Computed values

LDA run on AlB2-type YB2 [P6/mmm], -1.5% uniaxial strain along [1-100] finished: calculated band gap = 0.00 eV [measured: unstrained YB2 (P6/mmm): band gap 0 eV (metallic, no gap)]